First-principles data

Task: estimate the the study of a defect in DD-RSH-CAM (with r²SCAN+rVV10's lattice and size correction) result for a v_P center in In₃AsP₂ [Cc].
Answer: DD-RSH-CAM acceptor ionisation energy of the defect, measured from the valence band edge 0.99 eV, absolute offset of the deepest phosphorus vacancy level from the nearest band edge with the DD-RSH-CAM hybrid functional 0.15 eV and donor level below the CBM (DD-RSH-CAM) 0.13 eV

Task: estimate the DFT (r2SCAN) result for GaTa₈Zr₇C₁₆ [P1̄].
Answer: magnetic moment 0.00 Bohr magnetons per atom

Task: estimate the ensemble Monte Carlo (on r²SCAN's valleys corrected by HSE06) result for Bi₂SrO₆ [P3̄1m] (bands: hse06, direction: fastest, kelvin: 300, field: 100, length: 50).
Answer: peak drift velocity vp of electrons 1.65 10⁷ cm/s, field strength at which the electron drift velocity rises to 90% of its maximum 320 kV/cm, drift velocity of electrons in an electric field of 100 kV/cm 0.79 10⁷ cm/s, average electron energy at 100 kV/cm 0.053 eV, average electron velocity over the first 50 nm at 100 kV/cm 0.76 10⁷ cm/s and Monte Carlo electron mobility along the field 110 cm² V⁻¹ s⁻¹

Q: What does HSEsol give for SnCd₁₁Mg₄Te₁₆ [I4̄2m]?
A: The magnetic moment is 0.00 Bohr magnetons per atom.

Q: What does DFT (r2SCAN) give for a v_N× center in NbTaN [P4/nmm]?
A: The vacancy-induced change in total magnetic moment is 0.00 Bohr magnetons.

Task: estimate the DFT (r2SCAN) result for GdLa₂O₃(101̄1) [P3̄m1].
Answer: work function 2.63 eV

Q: What does DFT (r2SCAN) give for CrHf15O32 [P1]?
A: The crystallographic density Dx is 10.10 g/cc, the energy above the convex hull of competing phases is 45 meV/atom and the cohesion energy is 7.61 eV atom⁻¹.

Task: estimate the DFT (r2SCAN) result for a Nᵢ center in α-Zr₅Si₄.
Answer: interstitial nitrogen binding energy 1.43 eV, volume change on inserting one N atom 5.0 Å3 and net cell magnetic moment change ΔM for one added N atom 0.00 Bohr magnetons

Q: What does hybrid DFT (HSE06) give for Ga₂Y₄O₉ [P2₁/c]?
A: The calculated min. direct gap is 5.33 eV.

Q: What does DFT (r2SCAN) give for SnNiLiO₄(101) [Imma]?
A: The E_surf is 0.96 J/m^2.

Q: What does DFT (r2SCAN) give for AlMn₃ [Fm3̄m]?
A: The atomic volume is 14.7 Å3/atom.

Q: What does DFT (r2SCAN) give for a dilute Ni dopant in Pt₁₅NiSi₂₄ [P3m1]?
A: The dopant heat of solution ΔH_sol is -0.92 eV, the dopant solution enthalpy ΔH_sol at the solid solubility limit is 0.13 eV, the volume change per dopant atom is -7.5 Å3 and the binding energy E_bind between a dopant atom and a vacancy is -0.20 eV.